Computed values

rev-vdW-DF2//r2SCAN+rVV10 gives Br-adsorbed W(110) (θ = 3.5 Br/nm², initially adsorbate-free surface) (cell area 0.85 nm²) (remark: r2SCAN+rVV10 missed its lab check on level shifts) a work function of 4.41 eV and a change in work function from the unmodified surface of -0.59 eV.
HSE06 on r2SCAN geometries gives one additional Co atom in an amorphous SiOₓ network with x = 1.5 (total cell charge 0, mean over cells of the lowest-energy site) (remark: not checked against measurements; the glass is a bond-switching model) a solution energy (against a free Co atom) of -1.13 eV.
DFT-r2SCAN gives Al on Ga's site near the interface of amorphous SiO2 on β-Ga2O3(-201) (β-Ga₂O₃, 2.5 Å from interface 1) (remark: one site in one model; a metastable level in HSE06; the same calculation in HSE06 missed its lab check) a transition level above valence band of β-Ga2O3 (+1/0) of 0.03 eV.
r2SCAN+rVV10 predicts that initially bare Si(111), with adatoms and rest atoms (2×2), after adsorbing 19.5 F per nm² (1.53 nm² cell) (remark: a rebuilt layer, which a real surface needn't reach) has a number of broken back bonds in the cell of 23.
PBEsol on HSE06 geometries gives a zinc–fluorine defect pair (Zn(Al)–F(O)) in corundum (Al₂O₃) (charge -1, spin 1/2, about C1 symmetry, nucleus: O with 3 Al at 1.81 to 1.90 Å and 1 Zn at 1.93 Å, 1.93 Å from the atom with the most spin) (remark: this charge is never the stable one) an isotropic ¹⁷O hyperfine coupling a of -71.6 MHz, an axial ¹⁷O hyperfine coupling b (A∥ = a + 2b) of -6.32 MHz, a quadrupole coupling eQVzz/h of ¹⁷O of 1.83 MHz and a net spin on the atom (in its Voronoi cell) of 0.047 electrons.
HSE06 ΔSCF predicts that a Hf atom (bonded to 7 O at 2.04 to 2.36 Å; 3.1 Å from the defect's centre; 3.0 Å into the amorphous HfO2 from the interface) at an O vacancy with added 2 H (charge 0; at the interface) in a stack of HfO2 on Si(001) (remark: atoms' shifts narrowly missed their lab check; one small model of the interface; the frozen core made Hf's shifts 21% too large in test molecules) has a core-level Hf 4f binding-energy shift (relative to the same atom without the defect) of -0.12 eV.
DFT-HSE06 gives Bi on Mo's site in 2H-MoS2 (space group P63/mmc) (remark: spin-orbit coupling matters here, and is left out; a charge may not be stable; this method missed its lab check) a transition level below conduction band (-1/-2) of 0.13 eV.
LAK on r2SCAN geometries gives an O atom (bonded to 3 In and 1 Zn; 3.79 Å from the defect) at interstitial H (charge -1; as H on metal; nearest metals In at 1.8 Å, In at 1.9 Å, In at 3.0 Å, In at 3.4 Å and Zn at 3.7 Å) in amorphous In-Zn oxide (In:Zn = 2:1) (remark: such values missed their lab check; a learned potential made the glass; usually not the lowest form at this charge; includes a lasting rearrangement of the glass) a quadrupole coupling C_Q of ¹⁷O of 1.93 MHz.